PdAg3 [P63/mmc], Pt substituting for Ag, 1 in 18
functional: HSE06 hybrid DFT
DOS within ~0.4 eV of EF: 0.248 states/eV per atom

body-centered cubic Ta, chromium at a substitutional site, 1 of 32 replaced
functional: r²SCAN+rVV10
DOS within ~0.4 eV of EF: 1.206 states/eV per atom

thortveitite-type Y₂Si₂O₇, molybdenum replacing yttrium, 1 of 6 replaced
functional: DFT (PBEsol)
ΔE_sub: 6.80 eV

ZrTa₃Al₂C₂ [P3m1], (11-20) slab, 6.2 Å thick layer
functional: HISS
work function Φ: 3.51 eV

Ru₂Co₂CuAl₅ [P4/mmm]
functional: DFT (PBEsol)
DOS within ~0.4 eV of EF: 0.466 states/eV per atom

IrPtGe₂ [P2₁/m], neutral germanium vacancy defect (6-fold site), relative to the pure elements, supercell of 32 atoms
functional: r²SCAN+SOC
remark: doubtful: it includes the strain energy of another functional's geometry
formation energy: 2.73 eV

Ruddlesden-Popper Ba₂SnO₄ [I4/mmm]
functional: HSE12
computed Eg: 4.90 eV

AlGeTe3, Bi substituting for Ge in a sheet, 1 in 4
functional: N12
work function Φ: 4.91 eV

La₂IrAg [R-3m]
functional: DFT (PBEsol)
c33: 63.71 GPa
c44: 29.46 GPa
isotropic Poisson ratio (VRH): 0.332
polycrystalline P-wave velocity: 3.110 km/s
aggregate shear-wave velocity VS: 1.561 km/s
Debye temperature from elastic constants: 172.3 K

CaSiN₂ [Pna2₁], carbon replacing nitrogen (site 1 of 2), 1 of 16 replaced
functional: r2SCAN meta-GGA
lattice constant a: 5.300 Å
lattice parameter b: 7.256 Å
cell parameter along the c axis: 5.229 Å
average bond length at the dopant site (2 nearest neighbors): 1.840 Å
relative change in volume per atom: 1.454 %

PdFeOTe [P4/nmm], (101) slab, 7.0 Å thick layer
functional: DFT (PBEsol)
magnetic moment: 0.79 μB per atom

Co₂Pt₂Ni₃ [R-3m], (11-20) slab, 6.5 Å thick layer
functional: r2SCAN meta-GGA
surface energy: 2.08 J/m²